trigonal Ta-Fe-Ni-Pt compound Ta<sub>3</sub>Fe<sub>7</sub>NiPt (space group P3m1, #156) by r2SCAN -> volume per atom 13 A^3/atom
hexagonal ZrRhSb (zirconium rhodium antimonide) (space group P6<sub>3</sub>/mmc, #194) by r²SCANh -> volume per atom 18 A^3/atom